TiSi2C3 (I-4m2), ε_biax = +3% in the (001) plane by PBEsol on HSE06 bands+SOC (remark: doubtful) → out-of-plane electron mobility at room temperature under in-plane strain 49.47 cm²/Vs, hole mobility at room temperature averaged over x, y and z 212.7 cm²/Vs, hole mobility μ⊥ at room temperature (perpendicular to the strain plane) 261.8 cm²/Vs